DFT results

compound	system	functional	remark	nearest surface Si distance from adsorbate Mo [Å]	shortest Mo(adsorbate)–Mo(surface) bond length [Å]	r(Mo–Br) within the adsorbate [Å]
MoBr adsorbate on the silicon-terminated (110) face of Mo3Si already covered by 17.7 additional silicon atoms per square nanometer	1.35 nm² cell	rev-vdW-DF2	the surface itself rearranges; an adsorbed state may be short-lived; the search may have missed a lower arrangement of the layer	2.50	3.38	2.47